First-principles data

| Crystal | Symmetry | Functional | Result |
|---|---|---|---|
| Cu₂In intermetallic | Cmcm | r2SCAN | near-Fermi-level density of states (DOS, window half-width ≈ 0.2 eV) 0.266 states/eV per atom; free-carrier plasma energy averaged over all directions 7.864 eV; direction-averaged ρλ 9.501 10⁻¹⁶ Ω m² |
| Ru₃TiAl₂ intermetallic | P3̄m1 | PET-OMAD-S (machine-learned potential) | Hill-averaged shear modulus GH 93.35 GPa; aggregate Young's modulus Y (VRH) 242.7 GPa; highest Gamma-point phonon wavenumber of the calculated cell 331.8 1/cm; formation energy referenced to the Pm3̄m phases of RuAl and RuTi -52.50 meV atom⁻¹; Voigt-Reuss-Hill Poisson ratio ν_VRH 0.300; polycrystalline longitudinal sound velocity 6.266 km/s |